1. transition state for the gas-phase silylation reaction RuCl4 + SiHCl3 → Ru(SiCl3)Cl3 + HCl, singlet reaction channel: ωB97X-D3(BJ) r_Ru–Cl (breaking bond) 2.42 angstrom, breaking-bond Ru-Cl MBO 0.82, r_H–Si (breaking bond) 1.83 angstrom, breaking-bond H-Si MBO 0.29, incipient Ru–Si bond distance 2.39 angstrom, Mayer bond order of the forming Ru-Si bond 0.73
2. Ru(OH)2Cl2 + H2O → Ru(OH)3Cl + HCl protolysis transition state in the gas phase, singlet reaction channel: ωB97X-D3(BJ) r_Ru–Cl (breaking bond) 2.46 angstrom, breaking-bond Ru-Cl MBO 0.59, r_H–O (breaking bond) 1.23 angstrom, breaking-bond H-O MBO 0.38, incipient Ru–O bond distance 1.90 angstrom, Mayer bond order of the forming Ru-O bond 0.70